DFT results

B2GP-PLYP-D3(BJ)//ωB97X-D3(BJ) gives gaseous ScO(OH) (name: hydroxooxoscandium) (remark: not checked against measurements) an IP_vert of 9.72 eV, an adiabatic ionisation potential (AIP) of 8.94 eV, a vertical electron affinity of 0.89 eV, an electron affinity E(optimized neutral) − E(optimized anion) of 1.02 eV and a vertical photodetachment energy of the anion of 1.05 eV.
r2SCAN+rVV10 gives the reaction Cl* + H* → HCl(g) (recombinative desorption) at the two atoms of one dimer (Ge-Cl and Si-H) on otherwise H-covered Ge(001)-2×1 (2.56 nm² cell) (remark: the saddle may be that of another motion) a R(Cl-H) in the transition-state geometry, new bond of 1.28 angstrom, a d(Si–H) at the TS (bond cleaved) of 3.96 angstrom, a d(Ge–Cl) at the TS (bond cleaved) of 3.05 angstrom and a minimum possible magnitude of the imaginary frequency at the saddle point of 112 cm^-1.